First-principles data

r2SCAN molecular dynamics run on reconstructed bare monoclinic HfO2(001) with 5.7 nm⁻² of O sites then each taken by 2 Cl, recoil ejection of HfCl from the surface, single trajectory, 10.42 eV kick to the whole HfCl group along the outward normal (2 Hf-O and 3 Hf-Cl surface bonds, Hf 2.26 Å below the topmost atom), 1.06 nm² surface cell at 0 K (remark: may be off, as the trajectory didn't conserve energy well) finished: gain in potential energy (at 344.74 fs) = 7.20 eV, gain in potential energy (at 553.18 fs) = 8.32 eV, gain in potential energy (at 734.17 fs) = 7.68 eV, gain in potential energy (at 863.11 fs) = 7.96 eV, gain in potential energy (at 960.09 fs) = 8.10 eV
r2SCAN molecular dynamics run on rearranged form of bare β-Si3N4(0001), one impact of a neutral 75 eV Ar atom, incident along the normal, aimed at a point 0.1 Å from the highest Si atom, on a line that passes 0.10 Å from Si 0.6 Å below the top and 1.66 Å from N at the top, slab at 0 K, depths below the host's highest atom, negative above it (remark: one trajectory, not a mean) finished: gain in potential energy (at 0.7 fs) = -0.02 eV, gain in potential energy (at 4.1 fs) = 0.06 eV, gain in potential energy (at 7.5 fs) = 0.82 eV, gain in potential energy (at 11 fs) = 4.90 eV, gain in potential energy (at 14.7 fs) = 30.72 eV, gain in potential energy (at 15.7 fs) = 37.43 eV
r2SCAN molecular dynamics run on Si(100)-(2×1), with one Cl on each dimer atom, one impact of a neutral 25 eV Ne atom, incident along the normal, on a line that passes 1.91 Å from Si 1.2 Å below the top and 0.14 Å from Si 2.5 Å below the top, slab at 0 K, depths below the host's highest atom, negative above it (remark: one trajectory, not a mean) finished: gain in potential energy (at 0.8 fs) = 0.00 eV, gain in potential energy (at 5 fs) = 0.07 eV, gain in potential energy (at 9.3 fs) = 0.25 eV, gain in potential energy (at 13.5 fs) = 0.37 eV, gain in potential energy (at 17.7 fs) = 0.27 eV, gain in potential energy (at 21.9 fs) = 0.34 eV
r2SCAN molecular dynamics run on H/Cu(111) at a coverage of 18.2 atoms/nm², recoil ejection of Cu from the surface, out-of-plane outward kick to Cu, recoil energy 5.688 eV, surface bonds 9 Cu-Cu and 3 Cu-H, 0.85 Å below the highest atom, 0.66 nm² cell, T 0 K, one MD run finished: gain in potential energy (at 13.95 fs) = 0.30 eV, gain in potential energy (at 24.95 fs) = 0.72 eV, gain in potential energy (at 38.15 fs) = 1.42 eV, gain in potential energy (at 53.55 fs) = 2.36 eV, gain in potential energy (at 71.15 fs) = 3.48 eV, gain in potential energy (at 93.15 fs) = 4.48 eV